Computed values

Q: What does harmonic transition-state theory on rev-vdW-DF2 give for the decomposition C2H5* → CH3* + CH2* on Si/Ti-terminated C54-structured TiSi2(131) (axes a < b < c) (remark: this method missed its lab check on barriers)?
A: The log10 of the forward rate constant in s⁻¹ (200 °C) is 3.4, the log10 of the forward rate constant in s⁻¹ (300 °C) is 5.2, the log10 of the forward rate constant in s⁻¹ (400 °C) is 6.5 and the log10 of the backward rate constant in s⁻¹ (300 °C, per site at unit coverages) is 2.9.

Task: estimate the HISS result for an O vacancy with added S near the interface of amorphous HfO2 on amorphous In3GaZn2O8 (0.5 Å into the amorphous In3GaZn2O8 from interface 1) (remark: one site in one model; a metastable level in HSE06; the glass itself may hold the carrier; includes a wider rearrangement of the stack; the same calculation in HSE06 missed its lab check).
Answer: transition level above valence band of amorphous In3GaZn2O8 (+6/+4) 2.38 eV